First-principles data

At the PBEsol ΔSCF on r²SCAN+rVV10 geometries level, an Al atom (in C3H10AlN2O; bonded to O and N, and to 3 N of the surface) of the adsorbed product of the step N-AlMe(OiPr)* + N2H4 → N-Al(OiPr)(NHNH2)* + CH4 (earlier: AlMe2(OiPr) monomer binds at N-H and loses Me as CH4) on AlN(10-10) fully covered with Al-NH2 and N-H groups (one NH2 per top Al, one H per top N) (coverage = 1.08/nm2) (remark: its lab check passed, but had no case like this; the product may have lower forms) shows an Al 2p3/2 BE shift from the substrate signal of 0.22 eV.